Computed values

crystal	method	Al-Br bond length to the leaving ligand in the reactant [Å]	total bond order to the leaving ligand (Wiberg-Mayer analysis)	inverse compliance constant of the breaking bond [N/m]	q_Bader(LG), reactant (LG = leaving group) [e]	electronic dissociation energy to frozen fragments [kJ/mol]
gas-phase reaction AlBr2 → AlBr + Br	PBE0-D3(BJ)	2.262	1.08	193	-0.78	259